First-principles data

compound	system	theory	remark	adsorbate binding energy Eb (more negative = stronger binding) [eV]
SiH2(NMe2)2 adsorbed on α-cristobalite SiO2(101) with 4.9 single silanols per nm²	non-dissociative adsorption, θ = 0.61 nm⁻²	RPBE-D3//r²SCAN+rVV10	the same calculation in r2SCAN+rVV10 missed its lab check	-0.86